1. Mg₂GeSiN₄ (Pc, #7): LDA unit-cell edge length a 5.048 Å, cell length b 6.499 Å, unit-cell edge length c 5.345 Å, mass density 3.889 g/cm3, avg. NN distance r_NN 1.847 Å, β (conventional cell) 90.04 deg
2. Tm₂NdCo₉Ga₆ (P6/mmm, #191): PBE unit-cell edge length a 8.991 Å, unit-cell edge length c 3.824 Å
3. ordered Ge₀.₂₅Si₀.₇₅O₂ (Cmmm, #65): PBEsol unit-cell edge length a 6.010 Å, cell length b 6.051 Å, unit-cell edge length c 5.493 Å, mass density 4.736 g/cm3, avg. NN distance r_NN 1.789 Å
4. Ni₃Sn₂Bi₂ (Cm, #8), ε_biax = -2% in the (010) plane: PBEsol unit-cell edge length a 12.18 Å, cell length b 4.189 Å, unit-cell edge length c 5.268 Å, mass density 10.63 g/cm3, avg. NN distance r_NN 2.605 Å, minimum distance from Bi to its nearest neighbors 2.598 Å
5. wurtzite ZnSe (P63mc), +0.5% uniaxial strain along [0001]: PBEsol unit-cell edge length a 3.968 Å, unit-cell edge length c 6.563 Å, mass density 5.356 g/cm3, avg. NN distance r_NN 2.438 Å, minimum distance from Se to its nearest neighbors 2.438 Å, distance from Se to its farthest first-shell neighbor 2.447 Å; vs experiment: unstrained ZnSe (wurtzite, P63mc): a = 4 Å (metastable phase), density 5.26 g/cm³ (300 K)
6. Cu2In2S3Se (C2), -0.5% uniaxial strain along [010]: PBEsol unit-cell edge length a 12.50 Å, cell length b 5.524 Å, unit-cell edge length c 5.558 Å, mass density 5.133 g/cm3, avg. NN distance r_NN 2.344 Å, minimum distance from In to its nearest neighbors 2.492 Å
7. Hf₃C₂N (C2/m, #12), ε_biax = +0.75% in the (010) plane: r2SCAN unit-cell edge length a 14.26 Å, cell length b 3.238 Å, unit-cell edge length c 6.556 Å, mass density 12.93 g/cm3, avg. NN distance r_NN 2.292 Å, minimum distance from Hf to its nearest neighbors 2.277 Å
8. Ti₇NiSi₈ (Pm, #6), ε_biax = -2.25% in the (001) plane: PBEsol unit-cell edge length a 6.178 Å, cell length b 3.548 Å, unit-cell edge length c 10.13 Å, mass density 4.631 g/cm3, avg. NN distance r_NN 2.424 Å, minimum distance from Ni to its nearest neighbors 2.260 Å
9. ordered Hf₀.₂₅Ti₀.₇₅O₂ (C2/m, #12), ε_biax = +2.4% in the (001) plane: PBE unit-cell edge length a 9.612 Å, cell length b 6.238 Å, unit-cell edge length c 4.578 Å, mass density 5.446 g/cm3, avg. NN distance r_NN 2.000 Å, minimum distance from Ti to its nearest neighbors 1.977 Å
10. Hf₂MoMnAl₂ (Amm2, #38), ε_biax = -1% in the (010) plane: PBE unit-cell edge length a 8.526 Å, cell length b 5.288 Å, unit-cell edge length c 8.818 Å, mass density 9.387 g/cm3, avg. NN distance r_NN 2.674 Å, minimum distance from Mo to its nearest neighbors 2.496 Å
11. Sc₂Fe₅CoB₂ (P4/mbm, #127): PBE unit-cell edge length a 8.698 Å, unit-cell edge length c 3.026 Å
12. WS₃ (P-42₁m, #113): rev-vdW-DF2 unit-cell edge length a 11.48 Å, unit-cell edge length c 3.754 Å, mass density 3.756 g/cm3, avg. NN distance r_NN 2.178 Å, minimum distance from S to its nearest neighbors 2.133 Å, distance from S to its farthest first-shell neighbor 2.314 Å
13. TaO₂Br (P4₂/mmc, #131), at 4.5 GPa: PBE unit-cell edge length a 4.608 Å, unit-cell edge length c 7.672 Å, mass density 5.971 g/cm3, avg. NN distance r_NN 2.111 Å, average distance from the Br site to its 2 nearest neighbors 2.304 Å
14. KBS₂ (Cm, #8), at 5 GPa: PBEsol unit-cell edge length a 9.573 Å, cell length b 3.106 Å, unit-cell edge length c 5.570 Å, mass density 2.508 g/cm3, avg. NN distance r_NN 2.064 Å, S-site bond distance averaged over the first neighbor shell 1.827 Å
15. VTaSe₄ (Cmmm, #65), ε_[001] = +1.5%, uniaxial: PBE unit-cell edge length a 8.620 Å, cell length b 8.828 Å, unit-cell edge length c 3.625 Å, mass density 6.595 g/cm3, avg. NN distance r_NN 2.521 Å, minimum distance from V to its nearest neighbors 2.482 Å
16. Cu₃PAs (P-6m2, #187), at 8 GPa: PBEsol unit-cell edge length a 3.697 Å, unit-cell edge length c 6.616 Å, mass density 6.289 g/cm3, avg. NN distance r_NN 2.197 Å, minimum distance from As to its nearest neighbors 2.432 Å, distance from As to its farthest first-shell neighbor 2.432 Å